| Compound | System | Method | Remark | Result |
|---|---|---|---|---|
| fluorine-doped anatase TiO2 (I41/amd), 0.781% O-site substitution, 4.6×10²⁰ cm⁻³ | neutral dopants in a periodic supercell, undoped r2SCAN lattice parameters, without SOC | LAK on r2SCAN geometries | not checked against measurements | Fermi energy measured from the bottom of the conduction band for rigid filling of the undoped host bands with as many electrons 0.206 eV; D(EF) for rigid bands of the pure host at matched electron density 3.7e+21 per eV per cm³ |
| bulk BAs (F-43m) in which 1.56% of the arsenic sites are occupied by tellurium (impurity density 5.7×10²⁰ cm⁻³) | neutral dopants in a periodic supercell, undoped r2SCAN lattice parameters, without SOC | LAK on r2SCAN geometries | not checked against measurements | Fermi energy measured from the bottom of the conduction band for rigid filling of the undoped host bands with as many electrons 0.193 eV; D(EF) for rigid bands of the pure host at matched electron density 4.7e+21 per eV per cm³ |
| cubic BN (F-43m) doped with S on 3.12% of the N sites (2.7×10²¹ cm⁻³) | neutral dopants in a periodic supercell, undoped r2SCAN lattice parameters, without SOC | TASK on r2SCAN geometries | not checked against measurements | Fermi energy measured from the bottom of the conduction band for rigid filling of the undoped host bands with as many electrons 0.785 eV; D(EF) for rigid bands of the pure host at matched electron density 5.5e+21 per eV per cm³ |
| Si-substituted InAlP2 (P-4m2, 3.12% of In atoms replaced, dopant density 3.4×10²⁰ cm⁻³) | chemically ordered alloy, periodic neutral impurities, r2SCAN lattice of the undoped host, spin-orbit coupling neglected | LAK on r2SCAN geometries | not checked against measurements; the sampled k-points may miss some valleys | Fermi level position with respect to the conduction band edge (EF − Ec) 0.143 eV |
| AlAs (F-43m) with Te on 6.25% of the As sites (1.4×10²¹ cm⁻³) | periodic array of neutral dopants, at the undoped r2SCAN lattice, no spin-orbit coupling | LAK on r2SCAN geometries | not checked against measurements | Fermi level position with respect to the conduction band edge (EF − Ec) 0.424 eV |
| germanium-doped Zn2SnO4 (P4122) (Ge on 3.12% of Zn sites, 7.7 × 10²⁰ Ge atoms per cm³) | neutral dopant in a periodic supercell, site coordinated by 6 O, undoped r2SCAN lattice parameters, site symmetry 2, without SOC | LAK on r2SCAN geometries | not checked against measurements; another form is close in energy, and other methods may prefer it | Fermi energy measured from the bottom of the conduction band for rigid filling of the undoped host bands with as many electrons 1.361 eV; D(EF) for rigid bands of the pure host at matched electron density 2.2e+21 per eV per cm³ |
| diamond (Fd-3m) with As on 3.12% of the C sites (5.5×10²¹ cm⁻³) | periodic array of neutral dopants, at the undoped r2SCAN lattice, no spin-orbit coupling | TASK on r2SCAN geometries | not checked against measurements; the Fermi level is uncertain | Fermi level position with respect to the conduction band edge (EF − Ec) 0.630 eV |
| MgZnO2:Ce (space group Pmc2₁) with Ce substituting 6.25% of Zn, [Ce_Zn] = 1.3×10²¹ cm⁻³ | chemically ordered alloy, periodic neutral impurities, r2SCAN lattice of the undoped host, spin-orbit coupling neglected | HSE06 on r2SCAN geometries | not checked against measurements | Fermi level relative to the conduction band minimum of the undoped host at the same electron concentration with a jellium background 1.144 eV |
| hydrogen-doped anatase TiO2 (I41/amd), 1.56% O-site substitution, 9.1×10²⁰ cm⁻³ | neutral dopants in a periodic supercell, undoped r2SCAN lattice parameters, without SOC | TASK on r2SCAN geometries | not checked against measurements | Fermi energy measured from the bottom of the conduction band for rigid filling of the undoped host bands with as many electrons 0.302 eV; D(EF) for rigid bands of the pure host at matched electron density 5.5e+21 per eV per cm³ |
| gallium-doped Zn2SnO4 (P4122) (Ga on 3.12% of Zn sites, 7.7 × 10²⁰ Ga atoms per cm³) | neutral dopant in a periodic supercell, site coordinated by 6 O, undoped r2SCAN lattice parameters, site symmetry 2, without SOC | TASK on r2SCAN geometries | not checked against measurements; another form is close in energy, and other methods may prefer it | Fermi energy measured from the bottom of the conduction band for rigid filling of the undoped host bands with as many electrons 0.888 eV; D(EF) for rigid bands of the pure host at matched electron density 1.6e+21 per eV per cm³ |
| α-Ga2O3 (R-3c) doped with Hf on 1.56% of the Ga sites (6.5×10²⁰ cm⁻³) | neutral dopants in a periodic supercell, undoped r2SCAN lattice parameters, without SOC | r²SCAN | not checked against measurements | Fermi level relative to the conduction band minimum of the undoped host at the same electron concentration with a jellium background 0.885 eV |
| HfS2:Cl (space group P-3m1) with Cl substituting 5.56% of S, [Cl_S] = 1.7×10²¹ cm⁻³ | bulk layered material, ordered neutral dopants, lattice constants fixed at pristine r2SCAN+rVV10 values, SOC neglected | HSE06 on r2SCAN+rVV10 geometries | not checked against measurements | Fermi energy measured from the bottom of the conduction band for rigid filling of the undoped host bands with as many electrons 0.187 eV; D(EF) for rigid bands of the pure host at matched electron density 1.5e+22 per eV per cm³ |
| Zn2SnO4 (P4122), with 12.5% of Sn replaced by Ta (1.5 × 10^21 cm^-3) | neutral dopants in a periodic supercell, undoped r2SCAN lattice parameters, without SOC | LAK on r2SCAN geometries | not checked against measurements | Fermi level relative to the conduction band minimum of the undoped host at the same electron concentration with a jellium background 1.366 eV |
| GaSb (F-43m) at 6.25% S occupancy of the Sb site (1.1×10²¹ S atoms per cm³) | periodic dopant array, charge state q = 0, cell fixed to the undoped r2SCAN+rVV10 lattice, no SOC | HSE06 on r2SCAN geometries | not checked against measurements; the sampled k-points may miss some valleys | Fermi level relative to the conduction band minimum of the undoped host at the same electron concentration with a jellium background 0.612 eV |
| O-doped InN (P63mc, 6.25% of N sites substituted, 2.0×10²¹ cm⁻³) | neutral dopants in a periodic supercell, undoped r2SCAN lattice parameters, without SOC | LAK on r2SCAN geometries | not checked against measurements | Fermi energy measured from the bottom of the conduction band for rigid filling of the undoped host bands with as many electrons 2.016 eV; D(EF) for rigid bands of the pure host at matched electron density 2.9e+21 per eV per cm³ |
| 2H-CdS (P6₃mc) doped with Br at 6.25% of the S sites (1.2×10²¹ Br per cm³) | periodic dopant array, charge state q = 0, cell fixed to the undoped r2SCAN+rVV10 lattice, no SOC | LAK on r2SCAN geometries | not checked against measurements | Fermi level position with respect to the conduction band edge (EF − Ec) 1.259 eV |